Zr7Au [P4/mmm] was studied in HSE12s, where its density of states within about 0.2 eV of the Fermi level equals 1.117 states/eV per atom.

Within PBEsol+SOC, CaIrCuZn [R3m] is found to have a density of states within about 0.2 eV of the Fermi level of 0.432 states/eV per atom.

Within HSE06, HfIrCuIn [F-43m] is found to have a density of states within about 0.2 eV of the Fermi level of 0.507 states/eV per atom, a mean Fermi velocity of 5.281 10⁵ m/s, a shear modulus (Hill average) of 48.72 GPa, a Young's modulus (Hill average) of 133.4 GPa, an elastic constant C11 of 200.0 GPa and an elastic constant C12 of 154.3 GPa.

Within HSE06, CaZn2AlSi [Imm2] is found to have a density of states within about 0.2 eV of the Fermi level of 0.169 states/eV per atom, a shear modulus (Hill average) of 51.92 GPa, a Young's modulus (Hill average) of 124.2 GPa, a Poisson's ratio (Hill average) of 0.197, a longitudinal speed of sound in a polycrystal of 5.847 km/s and a transverse speed of sound in a polycrystal of 3.593 km/s.

RhIn2 [I4/mcm] was studied in HSE06 (remark: doubtful), where its density of states within about 0.2 eV of the Fermi level equals 0.408 states/eV per atom.

Within LDA, ScPtSn [F-43m] is found to have a density of states within about 0.2 eV of the Fermi level of 0.916 states/eV per atom and a mean Fermi velocity of 3.406 10⁵ m/s.

Within GAM, Ti3SnC [Pm-3m] is found to have a density of states within about 0.2 eV of the Fermi level of 1.151 states/eV per atom, a shear modulus (Hill average) of 34.23 GPa, a Young's modulus (Hill average) of 95.47 GPa, an elastic constant C11 of 171.4 GPa, an elastic constant C12 of 140.1 GPa and an elastic constant C44 of 57.38 GPa.

TiS [P63/mmc] was studied in LDA, where its density of states within about 0.2 eV of the Fermi level equals 0.556 states/eV per atom and its mean Fermi velocity equals 2.788 10⁵ m/s.